- trigonal CaTiMoO6 [P312, trigonal], -1% uniaxial deformation along [0001]: r2SCAN energy difference ΔE with respect to the unstrained lattice 0.515 meV atom⁻¹, uniaxial stress (+ tensile, − compressive) -0.985 GPa
- monoclinic ordered MgGe0.5Si0.5N2 [Pc, monoclinic], -1.5% uniaxial deformation along [010]: PET-OMat-S (machine-learned potential) energy difference ΔE with respect to the unstrained lattice 1.823 meV atom⁻¹, uniaxial stress (+ tensile, − compressive) -3.364 GPa
- monoclinic ordered Mg0.75Zn0.25O [C2/m, monoclinic], under biaxial strain of +1.5% in the (001) plane, other dimensions fixed: PET-OMat-S (machine-learned potential) energy difference ΔE with respect to the unstrained lattice 4.761 meV atom⁻¹, average in-plane normal stress (+ tensile, − compressive) 5.017 GPa
- rhombohedral PbCdSeTe [R3m, rhombohedral], +3% uniaxial deformation along [11-20]: LDA energy difference ΔE with respect to the unstrained lattice 4.404 meV atom⁻¹, uniaxial stress (+ tensile, − compressive) 1.722 GPa
- rutile (titanium(IV) oxide), under biaxial strain of +3.6% in the (001) plane, other dimensions fixed: r2SCAN energy difference ΔE with respect to the unstrained lattice 33.92 meV atom⁻¹, average in-plane normal stress (+ tensile, − compressive) 13.89 GPa
- In2PAs [P-4m2], +2.25% biaxial strain in the (001) plane: PBE+D3 energy difference ΔE with respect to the unstrained lattice 5.874 meV atom⁻¹, average in-plane normal stress (+ tensile, − compressive) 1.530 GPa
- hexagonal Sn (elemental tin) [P6_3/mmc, hexagonal], under biaxial strain of +1.6% in the (11-20) plane, other dimensions fixed: PET-MAD-S 1.6 (machine-learned potential) energy difference ΔE with respect to the unstrained lattice 4.971 meV atom⁻¹, average in-plane normal stress (+ tensile, − compressive) 1.341 GPa
- rhombohedral AgNO3 (lunar caustic) [R3c, rhombohedral], -1% uniaxial deformation along [0001]: MACE-MPA-0+D3(BJ) (machine-learned potential) (remark: doubtful: it relaxed to a cell whose proportions differ from the given one's by over 8%) energy difference ΔE with respect to the unstrained lattice 0.137 meV atom⁻¹, uniaxial stress (+ tensile, − compressive) -0.330 GPa
- rhombohedral ordered ZnS0.6Se0.2Te0.2 [R3m, rhombohedral], under biaxial strain of -2.4% in the (0001) plane: Stillinger-Weber (force field) energy difference ΔE with respect to the unstrained lattice 15.56 meV atom⁻¹, average in-plane normal stress (+ tensile, − compressive) -4.595 GPa
- rhombohedral ordered Mg0.125Zn0.875O [R3m, rhombohedral], under biaxial strain of -1% in the (10-10) plane: rigid-ion Morse (force field) energy difference ΔE with respect to the unstrained lattice 1.287 meV atom⁻¹, average in-plane normal stress (+ tensile, − compressive) -1.754 GPa
- ordered W0.5Mo0.5S2, two-dimensional structure, under an in-plane biaxial strain of -1%: Stillinger-Weber (force field) energy difference ΔE with respect to the unstrained lattice 2.605 meV atom⁻¹, average in-plane stress σ2D (+ tensile, − compressive) -1.524 N/m
- trigonal Ga2AlBAs4 [P3m1, trigonal], -4.5% uniaxial deformation along [1-100]: PBE energy difference ΔE with respect to the unstrained lattice 15.50 meV atom⁻¹, uniaxial stress (+ tensile, − compressive) -5.280 GPa